Computed values

Si3N4, recoiling N atom, β-Si3N4 structure, on a threefold axis, bonded to 3 Si, 182-atom cell at 0 K, kicked along [-0.73 0.22 0.51 1], 40° from pointing at a bonded neighbour, on a line that passes 0.4 Å from the Si atom 4.3 Å ahead | r2SCAN molecular dynamics (remark: not checked against measurements; from the kinematics of one head-on collision with a free atom) | threshold H ion energy for any lasting displacement damage 59.9 eV | threshold He ion energy for any lasting displacement damage 21.7 eV | threshold B ion energy for any lasting displacement damage 15.3 eV | threshold F ion energy for any lasting displacement damage 15.4 eV | threshold Ar ion energy for any lasting displacement damage 19.5 eV | threshold As ion energy for any lasting displacement damage 28.3 eV
magnesium oxide (MgO) (space group Fm3̄m), lattice O atom given an initial recoil energy, bonded to 6 Mg, 184-atom cell at 0 K, kicked about 3° off [100], 3° from pointing at a bonded neighbour, on a line that passes 0.1 Å from the Mg atom 2.1 Å ahead | r2SCAN molecular dynamics (remark: this method missed its lab check in oxides; from the kinematics of one head-on collision with a free atom) | threshold H ion energy for any lasting displacement damage 457 eV | threshold He ion energy for any lasting displacement damage 159 eV | threshold B ion energy for any lasting displacement damage 106 eV | threshold F ion energy for any lasting displacement damage 103 eV | threshold Ar ion energy for any lasting displacement damage 125 eV | threshold As ion energy for any lasting displacement damage 176 eV
aluminum nitride (AlN) (space group P6₃mc), lattice Al atom given an initial recoil energy, wurtzite structure, bonded to 4 N, 192-atom cell at 0 K, kicked along [-0.7 1 -0.3 0.12], 50° from pointing at a bonded neighbour, on a line that passes 0.8 Å from the Al atom 3.0 Å ahead | r2SCAN molecular dynamics (remark: not checked against measurements; from the kinematics of one head-on collision with a free atom) | threshold H ion energy for any lasting displacement damage 269 eV | threshold He ion energy for any lasting displacement damage 83.1 eV | threshold B ion energy for any lasting displacement damage 45.8 eV | threshold F ion energy for any lasting displacement damage 38.6 eV | threshold Ar ion energy for any lasting displacement damage 38.9 eV | threshold As ion energy for any lasting displacement damage 48.0 eV